Simulation summary

Compound & Space group & Case & Functional & Remark & Defect formation energy at mid-gap [eV] \\
\hline
orthorhombic Ca$_{4}$(CN$_{2}$)N$_{2}$ & Pnma, #62 & Y atom occupying a Ca lattice site, Wyckoff 4c, x = 0.14, y = 0.25, z = 0.76, in the chemical potential limit that most favors the defect & r2SCAN with HSE06 band edges & - & 0.22 \\
trigonal Mg$_{5}$Te$_{4}$Se & P3m1, #156 & Se vacancy, growth environment in which the defect forms most readily, lattice site 1b (1/3, 2/3, 0.02) & r2SCAN+rVV10 with HSE06 band edges & - & 1.10 \\
MgGeSb2 & I-42d & Ge vacancy, in the growth that favours it most & r2SCAN+rVV10 with HSE06 band edges & further charges may be stable & 1.31 \\
chalcopyrite AgGaS2 & I-42d & Co on Ga's site, in the growth that favours it most & r2SCAN with HSE06 band edges & - & 0.45 \\